DFT results

| formula | symmetry | system | theory | remark | formation energy [eV] |
|---|---|---|---|---|---|
| intermetallic Mg2TiRh4In | P4/mmm | neutral Ti vacancy, 32-atom simulation cell, with respect to the elemental phases | r²SCAN | - | 4.80 |
| hafnium zirconium nickel antimonide (Hf2ZrNi4Sb4) | I-42m | neutral Ni vacancy, 33-atom simulation cell, with respect to the elemental phases | r²SCAN+rVV10 | doubtful: it includes the strain energy of another functional's geometry | 1.40 |